DFT results

r2SCAN predicts that an O atom (bonded to 3 In and 1 Ga; to 2 In and 1 Ga without the defect; 2.85 Å from the defect) at an O vacancy holding two H (charge 0; as two H on metals; the missing O was bonded to 1 In, 1 Ga and 2 Zn; nearest metals Ga at 1.9 Å, Zn at 2.1 Å, Zn at 3.1 Å, In at 3.3 Å and In at 3.4 Å) in amorphous InGaZnO4 (cooled at 270 K/ps) (remark: not checked against measurements; a learned potential made the glass; includes a lasting rearrangement of the glass; with the core hole its sign may differ) has an initial-state chemical shift of the O 1s binding energy from its mean in the defect-free film of -0.21 eV and an initial-state O 1s core-level binding energy shift relative to the same atom in the defect-free structure of -0.18 eV.